DFT results

Calculations on A15 SnNb₃ in Pm-3n with DFT-r2SCAN yield an unscreened free-carrier plasma energy ħω_p of 3.61 eV, an energy of the lowest plasmon mode of 20.12 eV, an absorptance averaged over the solar spectrum in the opaque limit of 40 %, a visible light transmittance of a 10 nm film of 19 % and a mean imaginary part of the interband dielectric function from 800 to 2500 nm of 42.
Calculations on Bi₂InBa₂ in P4/mbm with r2SCAN+rVV10 yield an unscreened free-carrier plasma energy ħω_p of 2.51 eV, a smallest principal value of unscreened ħω_p of 1.91 eV, an energy of the lowest plasmon mode of 10.74 eV, an absorptance averaged over the solar spectrum in the opaque limit of 55 %, a visible light transmittance of a 10 nm film of 30 % and a bandwidth of hyperbolic dispersion of 0.00 eV.